{"formula": "non-polar orthorhombic (Pbcn) Hf0.25Zr0.75O2", "case": "stress-free, one quasi-random Zr24Hf8O64 cell", "xc": "r2SCAN+rVV10", "crystal volume per cation-sublattice site [Å³]": 36.74}
{"formula": "gas-phase reaction Si2H6 + NH3 → SiH2(SiH3)(NH2) + H2", "xc": "PBE0-D3(BJ)", "size of the imaginary frequency along the reaction coordinate at the transition state [1/cm]": 1222, "TS N-H bond distance (cleaving bond) [Å]": 1.173, "TS Si-H bond distance (cleaving bond) [Å]": 1.979, "R(H-H) at the transition state, bond formation [Å]": 1.205, "forming Si-N bond length in the transition state [Å]": 1.873}
{"formula": "aqueous silicon–hydrogen bond oxidation in the Si(GeH₃)₂(SiH₃)–H cluster model of SiGe with H₂O₂ as the oxidant", "case": "explicit solvation by 3 extra waters, 1 molar etchant, oxidation in more than one elementary step", "xc": "ωB97M-V/C-PCM//B3LYP-D4", "remark": "this method missed its lab check; in ωB97M-V/SMD it lies below a neighboring minimum, so is no barrier from that side", "G(TS1) − ΣG(isolated reactants) at 25 °C (Si–O bond formation and 2 H transfers) [kJ mol⁻¹]": 106.4}
{"formula": "amorphous InGaZnO4 of low density (4.75 g/cm³)", "case": "O atom (neighbours Zn at 1.82 Å (which has 3 O), In at 2.10 Å (5 O), In at 2.23 Å (5 O); 3.91 Å from the defect) at an O vacancy (charge 0; the missing O was bonded to 3 In and 1 Ga; nearest metals In at 2.0 Å, Ga at 2.0 Å, In at 2.2 Å, In at 2.5 Å and Zn at 3.5 Å)", "xc": "r2SCAN", "remark": "such values missed their lab check; a learned potential made the glass", "¹⁷O NMR quadrupolar coupling parameter C_Q [MHz]": 4.08, "asymmetry parameter of the nuclear quadrupole interaction": 0.62}
{"formula": "HCOOH(ads) on bare monoclinic-phase HfO₂(1̄11)", "case": "coverage 0.76 per nm², reacted: split into CHO2 (on Hf) and H (on O), 1 O-H bond opened", "xc": "rev-vdW-DF2//r2SCAN+rVV10", "remark": "other products may be lower", "reactive adsorption energy relative to the gas-phase molecule (negative = exothermic) [eV]": -2.54}
{"formula": "gas-phase reaction Si(CH2tBu)(NMe2)3 → Si(NMe2)3 + CH2tBu", "xc": "PBE0-D3(BJ)", "reactant Si-C distance to the leaving group [Å]": 1.887, "total Wiberg-Mayer bond order to the dissociating ligand": 0.83, "compliance-based force constant of the bond that breaks [N/m]": 262, "q_Bader(LG), reactant (LG = leaving group) [e]": -0.70, "vertical electronic dissociation energy (unrelaxed fragments) [kJ mol⁻¹]": 419}
{"formula": "gas-phase reaction Rh(hfac)(cod) → Rh(hfac) + cod", "case": "cod: 1,5-cyclooctadiene, hfac: hexafluoroacetylacetonato", "xc": "ωB97M(2)//PBE0-D3(BJ)", "remark": "not checked against measurements; the functionals disagree widely; a ground state's spin is unsure", "bond dissociation enthalpy at 298 K [kJ mol⁻¹]": 416.1}
{"formula": "Ni(CH₃N(CH₃)CH₂CHN(CH₃)CH₃)(ads) on NiSi₂(111) with outermost Si layer", "xc": "r2SCAN+rVV10//rev-vdW-DF2", "remark": "the same calculation in rev-vdW-DF2 missed its lab check", "formation energy taking Ni(s), CH₄(g), NH₃(g) and H₂(g) as the reference states [eV]": 4.82}
{"formula": "clean Si(001)-2×1", "case": "reaction PH3(g) → PH2* + H* (dissociative adsorption; PH2 goes to the Si atom and H to the P atom) at the two atoms of one dimer (bare Si and bare P), 2.36 nm² cell", "xc": "HSE06-D3(BJ)//r2SCAN+rVV10", "remark": "not checked against measurements; its electronic state is in doubt", "product energy referenced to the separated reactants [eV]": -1.57}
{"formula": "the reaction Ni(dmap)2* + O* → Ni(CH3N(CH2)CH2CH(CH3)O)(dmap)* + OH* on Ni(111)", "case": "dmap: 1-dimethylamino-2-propoxide", "xc": "harmonic transition-state theory on RPBE//rev-vdW-DF2", "log10 of the forward rate constant in site⁻¹ s⁻¹ at 200 °C and unit coverages": -3.5, "log10 of the forward rate constant in site⁻¹ s⁻¹ at 300 °C and unit coverages": -0.7, "log10 of the forward rate constant in site⁻¹ s⁻¹ at 400 °C and unit coverages": 1.3, "log10 of the reverse rate constant in s⁻¹ at 300 °C, per site at unit coverages": 2.2}
{"formula": "periclase (MgO)", "case": "Sn on the Mg site (SnMg), +2 charge state, 1 × 10²⁰ defects per cm³, excluding phonon scattering by free carriers", "xc": "HSE06 (partly with r2SCAN force constants) + T-matrix and Boltzmann transport", "remark": "the same calculation in r2SCAN missed its lab check on dopants that give free carriers; the defect's scattering is probably a little low", "decrease in the lattice contribution to the thermal conductivity at room temperature [%]": 29, "increase in inverse thermal conductivity at room temperature [m K/kW]": 7.4}
{"formula": "Al₂O₃ film on the GaN(0001) substrate", "case": "O atom (bonded to 3 Al at 1.84 to 1.90 Å; 4.2 Å from the defect's centre; 5.3 Å into the amorphous Al2O3 from the interface at the N face (000-1) of GaN) at an O vacancy (charge +2; 4.8 Å into the amorphous Al2O3 from the interface at the Ga face (0001) of GaN) in a stack", "xc": "HSE06", "remark": "one small model of the interface; the glass has partly ordered; includes a wider rearrangement of the stack", "ground-state IAO charge of O [e]": -0.87}
{"formula": "gas-phase ion-pair formation e⁻ + InMe2(CH2SiMe3) → InMe(CH2SiMe3)⁺ + CH3⁻ + e⁻", "xc": "PBE0-D3(BJ)//ωB97X-D3(BJ)", "remark": "not checked against measurements", "thermochemical threshold at 0 K [eV]": 8.26}
{"formula": "gaseous SiMeI2", "case": "name: diiodo(methyl)silicon", "xc": "binary-encounter-Bethe (BEB) theory on Hartree-Fock orbitals with an ωB97M-V threshold", "remark": "not checked against measurements", "Maxwellian EII rate coefficient at kT_e = 2 eV [m³/s]": 9.4e-16, "Maxwellian EII rate coefficient at kT_e = 3 eV [m³/s]": 6.2e-15, "Maxwellian EII rate coefficient at kT_e = 5 eV [m³/s]": 3.4e-14, "Maxwellian EII rate coefficient at kT_e = 10 eV [m³/s]": 1.5e-13}
{"formula": "monoclinic ZrO2", "sg": "P21/c", "case": "Ti on Zr's site, in its lowest form at each charge", "xc": "HSE06", "remark": "the supercell may bias an open shell's anisotropy; not checked against measurements", "thermodynamic transition level ε(-1/-2) relative to the valence band maximum at a hydrostatic volumetric strain of -1.5% [eV]": 5.259, "thermodynamic transition level ε(-1/-2) relative to the valence band maximum at a hydrostatic volumetric strain of +1.5% [eV]": 5.092, "ε(-1/-2) − E_VBM at -2% biaxial (001) strain [eV]": 5.434, "ε(-1/-2) − E_VBM at +2% biaxial (001) strain [eV]": 4.957, "Fermi level above EV at which the stable charge state changes between -1 and -2, at -1% strain under uniaxial stress along [100] [eV]": 5.238, "Fermi level above EV at which the stable charge state changes between -1 and -2, at +1% strain under uniaxial stress along [100] [eV]": 5.106}
{"formula": "Sc-doped layered hexagonal GaN (33.3% of cation sites, layers held flat)", "case": "pinned to the wurtzite polymorph's (0001) surface mesh, biaxial in-plane strain of -3%, cation disorder from a single Ga₃₂Sc₁₆N₄₈ SQS", "xc": "r2SCAN+rVV10", "average QTAIM atomic charge of Ga [e]": 1.61, "average QTAIM atomic charge of Sc [e]": 1.89, "average QTAIM atomic charge of N [e]": -1.70}
{"formula": "gas-phase complex formed between TiCl₄ and CH₃CH(CH₃)OH before protolysis releases HCl and leaves Ti(CH₃CH(CH₃)O)Cl₃", "case": "total electron spin 0", "xc": "ωB97M-V//ωB97X-D3(BJ)", "remark": "not checked against measurements", "ΔH_298 with respect to the isolated reactants [kJ mol⁻¹]": -55.0}
{"formula": "the transition state for diffusion of F into the Al/Co-terminated CoAl(110) surface", "case": "1.5 F atoms/nm², between its most stable site on the surface and that up to 2.15 Å deep", "xc": "rev-vdW-DF2", "lower of the two F vibrational frequencies perpendicular to the path (host atoms fixed) [1/cm]": 301, "F vib. freq. (fixed host, higher of 2 modes ⊥ to path) [1/cm]": 345}
{"formula": "low quartz (SiO₂)", "case": "Fe on the Si site (FeSi), chemical potentials referenced to the elemental phases", "xc": "rev-vdW-DF2 with HSE06 band edges", "remark": "not checked against measurements", "defect formation energy E^f for a mid-gap Fermi level [eV]": 5.64, "thermodynamically stable charge state at EF = E_VBM + Eg/2 [e]": -1}
{"formula": "SiH₃N(CH₃)₂* dissociation to SiH₂N(CH₃)₂* and H* on the Ni/Si-terminated NiSi(111) surface with 2.6 preadsorbed Si atoms per nm²", "case": "surface cell area 1.16 nm²", "xc": "harmonic transition-state theory on RPBE//rev-vdW-DF2", "remark": "the saddle is mainly another motion than the bond's breaking; may be too fast, as any rise to the separated fragments isn't counted", "log10 of the reactive sticking coefficient at 300 °C": -11.5}
{"formula": "CF₂ adsorbate on Si(110) with a complete Si–H termination layer", "case": "associative (non-dissociative) adsorption at 0.80 nm⁻²", "xc": "rev-vdW-DF2//r2SCAN+rVV10", "remark": "not checked against measurements; at best metastable, as a reacted form is lower in r2SCAN+rVV10; a bond of the surface opens", "adsorption energy (negative if bound) [eV]": -0.30}
{"formula": "clean Si-Co-Si trilayer-terminated CoSi₂(111)", "case": "surface Co atom (bonded to 7 Si, and to C of the adsorbate; 0.3 Å below the adsorbate-free surface's top heavy atom) beside reacted Co(CO)3(NO) (split into C2CoNO3 (on Co and Si) and CO (on Co)), adsorbed at an areal density of 0.91/nm²", "xc": "r2SCAN ΔSCF on r2SCAN+rVV10 geometries", "remark": "its lab check passed, but had no case like this; other products may be lower", "Co 2p3/2 chemical shift referenced to the substrate's own Co 2p3/2 line [eV]": 0.54, "Co 2p3/2 core-level shift excluding final-state screening, relative to the same line of the substrate [eV]": 0.62, "relaxation contribution to the Co 2p3/2 chemical shift with respect to the substrate peak [eV]": -0.08}
{"formula": "AlSb", "sg": "F-43m", "case": "H on Sb's site, charge -2, H relaxed off the site, like an interstitial beside a vacancy, no free-carrier scattering, 1e20 defects/cm³", "xc": "r2SCAN + T-matrix and Boltzmann transport", "remark": "this method missed its lab check on dopants that give free carriers; the defect's scattering is probably a little low; rough, as an atom is too loosely held to be harmonic", "κL (300 K, defect IFC perturbation only) [W m⁻¹ K⁻¹]": 8.51}
{"formula": "the aqueous equilibrium [Ir(NH3)5(H2O)]³⁺ + NH3 ⇌ [Ir(NH3)6]³⁺ + H2O", "xc": "ωB97M-V/SMD//B3LYP-D4 with 12 explicit outer waters", "remark": "this method missed its lab check; the method's mean absolute error on like measurements is 1.8 log units", "common logarithm of the equilibrium binding constant at 25 °C": 7.6, "ΔG° of reaction at 25 °C [kJ mol⁻¹]": -43.1}